Q: What does TPSS give for orthorhombic MnFe₂Pd₂Ni₇ (space group Pmm2, No. 25) (-1.6% uniaxial strain along [010])?
A: The magnetic moment per atom is 1.24 μ_B/atom.

Q: What does GGA-PBEsol give for tetragonal Sc₃Si₆N₁₁ (space group P4bm, No. 100) (on the lattice of Y3Si6N11)?
A: The mean nearest-neighbour distance is 1.796 Å and the first-shell ⟨d⟩ at the Sc site is 2.369 Å.

Task: estimate the GGA-PBE result for tetragonal ScTaO₄ (space group I4̄m2, No. 119).
Answer: reciprocal of the direction-averaged inverse hole effective mass 2.119 m₀

Q: What does PET-OMat-S (machine-learned potential) give for monoclinic Nb₃W₄ (space group Cm, No. 8) (+3% shear strain between [010] and [001])?
A: The ΔE vs. the undeformed cell is 4.151 meV atom⁻¹ and the stress in shear is 2.625 GPa.

Task: estimate the PET-OMAD-S (machine-learned potential) result for monoclinic ordered Ge₀.₂₅Si₀.₇₅ (space group P2/m, No. 10) (-1% uniaxial strain along [100]).
Answer: ΔE vs. the undeformed cell 1.090 meV atom⁻¹ and longitudinal stress in uniaxial tension (+) or compression (−) -1.687 GPa

Q: What does BLYP give for GaAlO3 (space group R32) (R32 order with 75% unlike pairs) (remark: doubtful: it includes the strain energy of another functional's geometry)?
A: The relative energy E_rel (reference: R3c ordering) is 11.36 meV atom⁻¹.

Task: estimate the GGA-PBE result for tetragonal TiTaCo₆ (space group P4/mmm, No. 123) (+3% biaxial strain in the (100) plane).
Answer: density of states within about 0.2 eV of the Fermi energy 1.080 states/eV per atom, spin polarization near the Fermi level -71.80 %, maximum local spin moment 1.118 μ_B, ΔE vs. the undeformed cell 14.29 meV atom⁻¹ and average in-plane normal stress (+ tensile, − compressive) 6.273 GPa

Task: estimate the vdW-DF-C09 result for HfSiO4 (space group P-4m2).
Answer: me* 0.34 m₀